Calculated properties

| Crystal | Space group | Functional | Calculated Eg [eV] |
|---|---|---|---|
| tetragonal SnIn₄Au₃ | P4mm | rev-vdW-DF2 | 0.00 |